Calculated properties

Calculations on Pb2 S4 Sn1 Zn1 (C2/m) with TM (remark: doubtful: it includes the strain energy of another functional's geometry) yield a formation energy from the elements of -0.52 eV/atom.
With HSE12, we obtain for FeNb2O6 (P42/mnm) a net spin moment of 0.44 μB/atom.
Calculations on In1 O1 Sc2 (R3̄m) with GAM yield a formation energy from the elements of -1.36 eV/atom.
Calculations on Cl6 Li1 Os1 (R3̄m) (at 1 GPa) with DFT-r2SCAN yield a lattice parameter a of 6.543 Å, a cell parameter along the c axis of 17.91 Å, a density of 3.075 g cm⁻³, an average distance from each atom to its closest neighbor of 2.469 Å and an average distance from the Cl site to its first coordination shell of 2.299 Å.
With DFT-PBEsol, we obtain for Cu4 Pd1 Sr1 (P6̄m2) (+0.75% (0001) biaxial strain) (remark: doubtful: the k-mesh, or the interpolation on it, may be too coarse) an average DOS within approximately ±0.2 eV of the Fermi level of 0.291 states/eV per atom.
Calculations on BaPd2Al5 (Immm) with DFT-r2SCAN yield a volume per atom of 19.8 Å^3/atom.
With DFT-HSE06, we obtain for tin ditelluride (P6₃mc) (-3% (0001) biaxial strain) an average DOS within approximately ±0.2 eV of the Fermi level of 0.227 states/eV per atom.
Calculations on C₁₀H₅ClO₃ (P1̄) (at 4 GPa) with rVV10 yield an electron effective mass m* of 3.06 m0.